First-principles data

Within EAM (force field), NiPtAg12 in P-1 is found to have a B0 of 109 GPa.
cubic Li2PdAl in #216 was studied in PET-OMat-S (machine-learned potential), where its B0 equals 66 GPa.
Within SevenNet-0 (machine-learned potential), tetragonal SrCuIn3 in #107 is found to have a B0 of 41 GPa.
cubic Ga4P3N in #221 was studied in r²SCAN, where its B0 equals 112 GPa.